DFT results

AsSeBr (space group P6_3mc, hexagonal); PET-OMAD-S+D3(BJ) (machine-learned potential); G_H 20.66 GPa; modulus of elasticity (Hill average) 52.48 GPa; elastic tensor component C11 77.03 GPa; elastic tensor component C12 30.27 GPa; elastic tensor component C13 20.22 GPa; elastic tensor component C33 54.56 GPa
LaCuO3 (space group Ama2, orthorhombic); DFT-PBEsol; G_H 53.85 GPa; modulus of elasticity (Hill average) 141.2 GPa; Poisson's ratio (Hill) 0.311; v_L (polycrystal) 5.678 km/s; polycrystalline transverse sound velocity 2.971 km/s; θ_D from the mean sound velocity 414.2 K
MoIr3Co2 (space group P-6m2); PET-OMat-S (machine-learned potential); G_H 133.8 GPa; modulus of elasticity (Hill average) 340.0 GPa; elastic tensor component C11 451.4 GPa; elastic tensor component C12 159.5 GPa; elastic tensor component C13 140.5 GPa; elastic tensor component C33 437.9 GPa
Mg6ZnAl (space group P4/mmm); PET-OMAD-S (machine-learned potential); G_H 20.77 GPa; modulus of elasticity (Hill average) 53.07 GPa; elastic tensor component C11 60.07 GPa; elastic tensor component C12 29.38 GPa; elastic tensor component C13 29.64 GPa; elastic tensor component C33 60.57 GPa
Hf2Zr5C3N4 (space group R3m, rhombohedral); PET-OMat-S (machine-learned potential); G_H 149.8 GPa; modulus of elasticity (Hill average) 370.1 GPa; elastic tensor component C11 431.6 GPa; elastic tensor component C12 130.3 GPa; elastic tensor component C13 142.0 GPa; elastic tensor component C33 406.7 GPa
TaFe4Zn (space group F-43m); MACE-MPA-0 (machine-learned potential); G_H 81.90 GPa; modulus of elasticity (Hill average) 214.1 GPa; elastic tensor component C11 277.3 GPa; elastic tensor component C12 138.5 GPa; elastic tensor component C44 91.46 GPa; Poisson's ratio (Hill) 0.307
Nb2TaVSi4Sb4 (space group I4mm, tetragonal); PET-OMat-S (machine-learned potential); G_H 90.11 GPa; modulus of elasticity (Hill average) 220.8 GPa; elastic tensor component C11 285.1 GPa; elastic tensor component C12 46.22 GPa; elastic tensor component C13 73.46 GPa; elastic tensor component C33 250.4 GPa
NbB2 (niobium diboride) (space group P6_3/mmc, hexagonal); DFT-PBEsol (remark: doubtful); G_H 228.5 GPa; elastic tensor component C12 119.2 GPa; Poisson's ratio (Hill) 0.179; v_L (polycrystal) 9.467 km/s; polycrystalline transverse sound velocity 5.919 km/s; θ_D from the mean sound velocity 909.6 K [measured: NbB2 (P6/mmm): Debye temperature 720 K (300 K)]
MgCu5S3Te3 (space group P3m1, trigonal); PET-OMAD-S (machine-learned potential); G_H 4.48 GPa; modulus of elasticity (Hill average) 13.16 GPa; elastic tensor component C11 73.59 GPa; elastic tensor component C12 68.86 GPa; elastic tensor component C13 55.12 GPa; elastic tensor component C33 103.9 GPa
Au4Ag2Cd3 (space group C2/m, monoclinic); PET-OMAD-S (machine-learned potential); G_H 24.43 GPa; modulus of elasticity (Hill average) 68.23 GPa; Poisson's ratio (Hill) 0.396; v_L (polycrystal) 3.216 km/s; polycrystalline transverse sound velocity 1.332 km/s; θ_D from the mean sound velocity 171.3 K
CrNi3 (space group P6_3/mmc, hexagonal); MACE-MPA-0 (machine-learned potential) (remark: not the ground state); G_H 100.3 GPa; modulus of elasticity (Hill average) 256.5 GPa; elastic tensor component C11 354.1 GPa; elastic tensor component C12 136.3 GPa; elastic tensor component C13 99.85 GPa; elastic tensor component C33 358.1 GPa
La2CdZnP2O2 (space group P-4m2, tetragonal); BEEF-vdW; G_H 34.01 GPa; modulus of elasticity (Hill average) 87.13 GPa; elastic tensor component C11 150.8 GPa; elastic tensor component C12 39.84 GPa; elastic tensor component C13 37.00 GPa
NiAu7 (space group I4/mmm); SevenNet-0 (machine-learned potential) (remark: doubtful); G_H 7.66 GPa; modulus of elasticity (Hill average) 22.56 GPa; largest normal-mode wavenumber at the simulation cell's Brillouin-zone center 133.2 cm^-1; Poisson's ratio (Hill) 0.471; v_L (polycrystal) 2.863 km/s; polycrystalline transverse sound velocity 0.666 km/s
Mg6SnO8 (space group Fm-3m, cubic); DFT-PBEsol; G_H 94.90 GPa; modulus of elasticity (Hill average) 230.2 GPa; elastic tensor component C11 229.2 GPa; elastic tensor component C12 85.63 GPa; elastic tensor component C44 114.4 GPa
Be2SbN3 (space group Cmc2_1, orthorhombic); PET-OMat-S (machine-learned potential); G_H 121.3 GPa; modulus of elasticity (Hill average) 291.2 GPa; Poisson's ratio (Hill) 0.200; v_L (polycrystal) 7.964 km/s; polycrystalline transverse sound velocity 4.876 km/s; θ_D from the mean sound velocity 747.4 K
BaZnGe2O6 (space group R-3, rhombohedral); WC; G_H 47.35 GPa; modulus of elasticity (Hill average) 123.8 GPa; elastic tensor component C11 243.2 GPa; elastic tensor component C12 83.00 GPa; elastic tensor component C13 33.47 GPa